First-principles data

crystal  symmetry  system  functional  result
Na2 P1 Rb1  Pmmn, #59  -  DFT-PBEsol  lattice parameter a 4.938 Å; cell length b 6.590 Å; unit-cell parameter c 7.198 Å; density 2.303 g/cm^3; mean NN distance 3.085 Å; mean nearest-neighbour (NN) distance of phosphorus for a coordination number of 6 2.943 Å
ordered Cs0.2Rb0.8I  R-3m, #166  -  DFT-r2SCAN  lattice parameter a 5.282 Å; unit-cell parameter c 64.86 Å
Al15 Co1 Pd8  F-43m, #216  -  DFT-r2SCAN  lattice parameter a 11.79 Å
B1 ScN  -  La_Sc defect, 1 out of 16  DFT-r2SCAN  lattice parameter a 4.561 Å; avg. dopant–NN distance (6 neighbors) 2.413 Å; volumetric strain based on volume per atom 4.258 %